Simulation summary

[DFT-r2SCAN] RuB8O6 (P-3): highest magnetic moment on any atom = 1.47 μ_B, saturation magnetic polarisation J_s = 0.00 T, magnitude of the spin polarisation P at the Fermi energy = 0.0 %, energy of the lowest non-ferromagnetic order relative to the ferromagnetic state = -28 meV per magnetic atom
[r²SCAN+rVV10] In2TeSeCl2 (Cm) (remark: without LO-TO splitting): ω_max(Γ) = 299 cm⁻¹
[DFT-r2SCAN] Na12BeTe3F8 (I-43m): E_f = -2.35 eV atom⁻¹
[DFT-r2SCAN] Yb2Ga (Pnma): crystallographic density D_x = 8.88 g/cc, signed distance to the hull of all other phases (positive above) = -20 meV/atom, cohesion energy = 2.78 eV atom⁻¹, density of states at the Fermi level = 1.62 per eV per atom